Calculated properties

[HSE06] BaY2Ag3 [P4/mmm], (110) surface, 5.2 Å film (remark: doubtful: it includes the strain energy of another functional's geometry): surface energy = 0.7 J/m2
[r2SCAN] Al1 Fe1 Ni4 [C2/m], (100) surface plane, 7.6 Å thick: density of states within about 0.2 eV of the Fermi level = 0.748 states/eV per atom, spin polarisation near the Fermi level = -50.25 %, largest spin moment on one atom = 3.020 μB
[r2SCAN] In2 Rh2 Zn1 [P4/mbm], (100) surface plane, 9.8 Å thick: density of states within about 0.2 eV of the Fermi level = 0.537 states/eV per atom
[PET-MAD-S 1.6 (machine-learned potential)] ordered In0.125Ga0.625Al0.25P [Pm], neutral vacant Ga site (Va_Ga) (site 3 of 5), supercell size: 32 atoms, reference: pure elements: formation energy = 4.6 eV